[TM] Ba3In5 (space group P6_3/mmc), neutral Ba vacancy defect (VBa) (14-fold site), 32-atom cell: electronic density of states near the Fermi level (within about 0.4 eV) = 0.586 states/eV per atom
[HSE06] Zr2Co2Au (space group P4/mbm), (100) surface plane, 6.9 Å film (remark: doubtful: it includes the strain energy of another functional's geometry): surface energy γ = 2.0 J/m²
[r2SCAN+SOC] MgHf2C (space group R-3m), (11-20) surface plane, 6.5 Å film: electronic density of states near the Fermi level (within about 0.2 eV) = 0.813 states/eV per atom
[WC] Lu3Te2SeH3 (space group R32): directional harmonic mean hole mass ⟨1/mh*⟩⁻¹ = 0.167 m_e
[r2SCAN] BeHgGeSe4 (space group I-4), Al substituting for Ge, 1 in 5: ΔE_sub = -0.6 eV
[r2SCAN] InGaSSe (space group P2/m) (remark: doubtful: it relaxed to a cell whose proportions differ from the given one's by over 8%): transverse wave speed cT in a polycrystalline solid = 1.880 km s⁻¹, Debye temperature ΘD from the average sound velocity = 210.6 K
[DD-PBE0] FeAlF6 (space group P-31c), neutral Al on the Fe site (AlFe), 48-atom cell: computed largest energy gap near the Fermi level = 8.389 eV, computed gap between the highest occupied and lowest unoccupied levels = 8.389 eV, net μ_spin per cell = 25 Bohr magnetons, maximum site-projected spin moment = 4.379 Bohr magnetons
[r2SCAN] Au3SnSb2 (space group I4/mmm), (100) surface plane, 4.0 Å film: electronic density of states near the Fermi level (within about 0.2 eV) = 0.388 states/eV per atom
[LDA] Ga2Al5P4As3 (space group P1), neutral Al vacancy defect (VAl) (site 5 of 5), 28-atom cell, from the pure elements (remark: doubtful: it includes the strain energy of another functional's geometry): formation energy E_f = 5.1 eV
[LDA] InAlSe2 (space group C2/c): computed energy band gap = 0.4 eV
[HSE12s] Pd6Au2Ag (space group C2/m), (100) surface plane, 8.4 Å film: electronic density of states near the Fermi level (within about 0.2 eV) = 0.715 states/eV per atom
[HSE06] CdHg2Zn3Te6 (space group Pm), neutral Cd on the Hg site (CdHg) (site 1 of 2), 24-atom cell, from the pure elements (remark: doubtful: it includes the strain energy of another functional's geometry): formation energy E_f = -0.6 eV
[r2SCAN] LaAu2Ag2 (space group I4/mmm), (100) surface plane, 4.0 Å film: workfunction = 4.0 eV
[LDA] In2Ga4Te3S3, I substituting for Te (next to 3 Ga) in a sheet, 1 in 9 (remark: doubtful: it includes the strain energy of another functional's geometry): ΔE_sub = 0.4 eV
[HSE06] Mg2CdZnS4 (space group P3m1), neutral native Mg interstitial (Mg_i), 48-atom cell, from the pure elements (remark: doubtful: it includes the strain energy of another functional's geometry): formation energy E_f = 1.5 eV
[HSE06] Ir4RhAl5 (space group P4/mmm), (110) surface plane, 8.5 Å film (remark: doubtful): workfunction = 5.1 eV